Simulation summary

Task: estimate the GGA-PBEsol result for NbWV2O8 [Cmm2, No. 35] ((100)-plane biaxial strain: -2.4%).
Answer: electronic density of states near the Fermi level (within about 0.4 eV) 0.441 states/eV per atom, degree of spin polarisation around EF 3.13 %, max. atomic spin moment ms 1.072 μB, strain energy Es 23.04 meV per atom and direction-averaged in-plane stress σip (positive for tension) -14.80 GPa

Q: What does GGA-PBEsol give for PdAuSn6Bi2 [P2, No. 3]?
A: The formation energy from the elements is -0.2 eV/atom.

Q: What does SevenNet-0 (machine-learned potential) give for Li2SnF6 [P-31m]?
A: The single-crystal elastic constant C44 is 40.04 GPa, the ν_VRH is 0.252, the polycrystalline longitudinal sound velocity is 5.023 km s⁻¹, the vt (polycrystal) is 2.892 km s⁻¹ and the Debye characteristic temperature from elastic data is 425.4 K.

Task: estimate the GGA-PBE result for ε-Ag2V4O11 (+3% [001] uniaxial strain).
Answer: first-shell Ag bond distance (max.) 2.469 Å and avg. transverse strain εT -0.943 %

Task: estimate the GGA-PBEsol result for MnCo3 [Pmmm, No. 47] (remark: doubtful).
Answer: a-axis lattice constant 2.432 Å, cell parameter along the b axis 3.441 Å, c lattice constant 4.885 Å, density 9.413 g/cm³, mean nearest-neighbor separation 2.432 Å and shortest Co–X distance (X any atom) 2.432 Å

Task: estimate the mBJ result for YLuTa2O8 [C2, No. 5] ((001)-plane biaxial strain: -2.4%).
Answer: electron effective mass m* 2.04 mₑ

Q: What does r²SCAN give for Au2O3 [Fdd2, No. 43]?
A: The theoretical band gap is 1.3 eV.

Task: estimate the rev-vdW-DF2 result for ScAl2BN4 [P3m1].
Answer: cell volume per atom 8 Å^3/atom